DFT results

When cubic MgZn$_{3}$Se$_{4}$ (P$\bar{4}$3m) is calculated with r2SCAN meta-GGA, the formation energy from the elements is -0.99 eV atom⁻¹.

We ran vdW-DF2 on rhombohedral Ti$_{2}$SiC (R3m) and found that its formation energy from the elements is -0.65 eV atom⁻¹.

When cubic SrPdZn$_{4}$ (F$\bar{4}$3m) is calculated with SevenNet-0 (machine-learned potential), the formation energy from the elements is -0.27 eV atom⁻¹.

When orthorhombic In$_{3}$AlNSb$_{3}$ (Amm2) is calculated with PET-MAD-S 1.6 (machine-learned potential), the formation energy from the elements is -0.03 eV atom⁻¹.

When tetragonal Cr$_{2}$In (I4/mmm) is calculated with r2SCAN+rVV10, the formation energy from the elements is 0.42 eV atom⁻¹.

When tetragonal MgCd$_{4}$S$_{3}$Te$_{2}$ (I$\bar{4}$m2) is calculated with DFT (PBEsol), the formation energy from the elements is -0.60 eV atom⁻¹.

When tetragonal Gd$_{3}$TiO (P$\bar{4}$m2) is calculated with r2SCAN meta-GGA (remark: doubtful), the formation energy from the elements is -1.07 eV atom⁻¹.

When monoclinic Sb$_{2}$Te$_{2}$O$_{7}$ (C2/m) is calculated with r2SCAN+rVV10, the formation energy from the elements is -1.19 eV atom⁻¹.